Calculated properties

am-InGaZnO4, Ga atom (neighbours O at 1.81, 1.82, 1.86 and 1.90 Å; nearest metal Zn at 3.09 Å; 2.46 Å from the defect) at interstitial H (charge +1; as a hydroxyl; nearest metals Ga at 2.5 Å, Ga at 2.6 Å, In at 2.6 Å, Ga at 2.9 Å and Zn at 3.1 Å); HSE06 ΔSCF on r2SCAN geometries (remark: not checked against measurements; a learned potential made the glass; without the cell's charged background, about 0.2 eV higher per unit of positive charge); ΔBE(Ga 2p) relative to the Ga mean in the defect-free film 0.39 eV
GaN/Si3N4 heterostructure formed on the polar surfaces of GaN, Ga atom (bonded to 3 N at 1.92 to 1.98 Å; 1.8 Å from the defect's centre; 0.8 Å into the GaN from the interface at the Ga face (0001) of GaN) at an N vacancy (charge 0; spin moment 1 μB; 1.4 Å into the GaN from the interface at the Ga face (0001) of GaN) in a stack; HSE06 ΔSCF (remark: atoms' shifts narrowly missed their lab check; one small model of the interface; the mean of any spin-split line; includes a move of the unpaired electrons, which photoemission may not show); Ga 2p chemical shift relative to the same atom in the absence of the defect 0.01 eV
alpha-GaN, gallium–nitrogen divacancy, charge -2, atom: Ga with 4 N at 1.86 to 1.99 Å, 3.1 Å from the defect; PBEsol ΔSCF on r2SCAN geometries (remark: such values missed their lab check, which had only other elements); Ga 2p core-level binding energy shift from the defect-free crystal -1.08 eV
amorphous mixed oxide of indium, gallium and zinc in the atomic proportions 2:1:2, Ga atom (neighbours O at 1.85, 1.87, 1.94, 1.98 and 1.98 Å; nearest metal Ga at 2.81 Å; 2.54 Å from the defect) at interstitial H (charge +1; as a hydroxyl; nearest metals Ga at 2.3 Å, Ga at 2.5 Å, Zn at 2.7 Å, Ga at 3.3 Å and In at 3.3 Å); r2SCAN ΔSCF (remark: not checked against measurements; a learned potential made the glass; includes a lasting rearrangement of the glass; without the cell's charged background, about 0.2 eV higher per unit of positive charge); ΔBE(Ga 2p) relative to the Ga mean in the defect-free film -0.02 eV
amorphous Al2O3 on amorphous InGaZn4O7, Ga atom (bonded to 5 O at 1.88 to 2.12 Å; 5.9 Å into the amorphous InGaZn4O7 from the interface) in a stack; r2SCAN ΔSCF on HSE06 geometries (remark: atoms' shifts narrowly missed their lab check; one small model of the interface); Ga 2p core-electron binding energy shift (ΔCEBE), with the a-InGaZn4O7 interior average set to zero 0.39 eV
a-Ga-Zn-O (cation ratio Ga:Zn = 1:2), Ga atom (neighbours O at 1.83, 1.83, 1.84 and 1.88 Å; nearest metal Zn at 3.06 Å; 2.4 Å from the defect) at interstitial H (charge +1; as a hydroxyl; nearest metals Ga at 2.4 Å, Zn at 2.5 Å, Zn at 2.5 Å, Zn at 2.6 Å and Zn at 2.8 Å); LAK ΔSCF on r2SCAN geometries (remark: not checked against measurements; a learned potential made the glass; includes a lasting rearrangement of the glass; without the cell's charged background, about 0.2 eV higher per unit of positive charge); ΔBE(Ga 2p) relative to the Ga mean in the defect-free film 0.44 eV
amorphous mixed oxide of indium, gallium and zinc in the atomic proportions 1:3:2, Ga atom (with a share of the trapped electrons; neighbours O at 1.83, 1.86 and 1.92 Å; nearest metal Ga at 2.40 Å; 1.61 Å from the defect) at an O vacancy holding one H (charge -1; as H on metal; the missing O was bonded to 3 Ga; nearest metals Ga at 1.6 Å, Ga at 1.8 Å, Ga at 2.1 Å, Ga at 3.4 Å and Ga at 3.6 Å); r2SCAN ΔSCF (remark: not checked against measurements; a learned potential made the glass; metals trap two of the electrons, and in HSE06 such forms are almost never as stable as charge +1; without the cell's charged background, about 0.2 eV higher per unit of positive charge); ΔBE(Ga 2p) relative to the Ga mean in the defect-free film -0.95 eV
bixbyite In2O3, substitutional gallium on the indium site adjacent to an oxygen interstitial, charge 0, on the In site with 6 O at 2.13 to 2.23 Å, atom: Ga with 6 O at 1.91 to 2.24 Å, part of the defect; r2SCAN ΔSCF (remark: such values missed their lab check, which had only other elements); Ga 2p core-level shift with respect to Ga_In in the 0 charge state -0.09 eV; initial-state component of the Ga 2p XPS chemical shift, referenced to gallium substituting for indium in the 0 charge state -0.08 eV; final-state component of the Ga 2p CLS (vs. Ga_In with q = 0) -0.01 eV
amorphous mixed oxide of indium, gallium and zinc in the atomic proportions 3:1:1, Ga atom (neighbours O at 1.79, 1.82, 1.83 and 1.90 Å; nearest metal Zn at 3.16 Å), no defects, quench #4; HSE06 ΔSCF on r2SCAN geometries (remark: not checked against measurements; a learned potential made the glass); ΔBE(Ga 2p) relative to the Ga mean in the defect-free film -0.18 eV
amorphous mixed oxide of indium, gallium and zinc in the atomic proportions 3:1:2, Ga atom (neighbours O at 1.80, 1.84, 1.85 and 1.87 Å; nearest metal Zn at 2.87 Å), no defects, quench #3; LAK ΔSCF on r2SCAN geometries (remark: not checked against measurements; a learned potential made the glass); ΔBE(Ga 2p) relative to the Ga mean in the defect-free film -0.26 eV
amorphous mixed oxide of indium, gallium and zinc in the atomic proportions 2:1:3, Ga atom (neighbours O at 1.86, 1.90, 1.92, 2.03 and 2.05 Å; nearest metal Zn at 2.70 Å; 3.94 Å from the defect) at interstitial H (charge +1; as a hydroxyl; nearest metals Zn at 2.5 Å, In at 2.7 Å, In at 2.7 Å, In at 2.7 Å and Zn at 2.9 Å); LAK ΔSCF on r2SCAN geometries (remark: not checked against measurements; a learned potential made the glass; includes a lasting rearrangement of the glass; without the cell's charged background, about 0.2 eV higher per unit of positive charge); ΔBE(Ga 2p) relative to the Ga mean in the defect-free film 0.12 eV
zinc-blende GaAs [F-43m, no. 216], arsenic–gallium divacancy, charge -2, atom: Ga with 3 As at 2.51 to 2.63 Å and 1 Ga at 2.92 Å, 2.0 Å from the defect; r2SCAN ΔSCF (remark: such values missed their lab check, which had only other elements; one k-point can split like atoms by about 0.3 eV); Ga 2p core-level binding energy shift from the defect-free crystal -0.56 eV; initial-state contribution to the Ga 2p core-level shift relative to the perfect crystal -0.45 eV; ΔE_B(Ga 2p) due to final-state effects (vs. the pristine host) -0.11 eV
a-Al2O3/(-201) β-Ga2O3 heterostructure, Ga atom (bonded to 4 O at 1.77 to 2.08 Å; 5.0 Å from the defect's centre; 0.2 Å into the β-Ga2O3 from the interface) at an O vacancy with added H (charge +3; 4.6 Å into the β-Ga2O3 from the interface) in a stack; HSE06 ΔSCF (remark: atoms' shifts narrowly missed their lab check; one small model of the interface; the glass has partly ordered; includes a wider rearrangement of the stack; atoms move off their sites; the passivant doesn't stay bonded at the defect); Ga 2p chemical shift relative to the same atom in the absence of the defect 1.28 eV
commensurately strained Al0.25Ga0.75N on (0001) GaN, Ga atom (bonded to 3 N at 1.88 Å; 2.0 Å from the defect's centre; 3.5 Å into the GaN from the interface at the N face (000-1) of GaN) at interstitial H (charge +1; 5.4 Å into the GaN from the interface at the N face (000-1) of GaN) in a stack; HSE06 ΔSCF (remark: atoms' shifts narrowly missed their lab check; one small model of the interface; the alloy is an ordered stand-in); Ga 2p core-level shift relative to the mean binding energy inside defect-free GaN 1.13 eV
amorphous mixed oxide of indium, gallium and zinc in the atomic proportions 1:4:1, Ga atom (neighbours O at 1.82, 1.86 and 1.94 Å; H at 1.56 Å; nearest metal Ga at 3.02 Å; 1.56 Å from the defect) at an O vacancy holding one H (charge +1; as H on metal; the missing O was bonded to 3 Ga; nearest metals Ga at 1.8 Å, Ga at 2.3 Å, Ga at 2.8 Å, Ga at 3.0 Å and Ga at 3.1 Å); LAK ΔSCF on r2SCAN geometries (remark: not checked against measurements; a learned potential made the glass; without the cell's charged background, about 0.2 eV higher per unit of positive charge); ΔBE(Ga 2p) relative to the Ga mean in the defect-free film 0.08 eV
am-Ga2O3, Ga atom (with a share of the trapped electrons; neighbours O at 1.91, 1.93 and 2.07 Å; nearest metal Ga at 2.58 Å; 1.48 Å from the defect) at an O vacancy (charge 0; the missing O was bonded to 3 Ga; nearest metals Ga at 1.5 Å, Ga at 1.7 Å, Ga at 2.2 Å, Ga at 3.3 Å and Ga at 3.5 Å); LAK ΔSCF on r2SCAN geometries (remark: not checked against measurements; a learned potential made the glass); ΔBE(Ga 2p) relative to the Ga mean in the defect-free film -0.05 eV